Calculated properties

Within DFT (PBEsol), Zr2GaC in R-3m is found to have a K_0 of 135 GPa.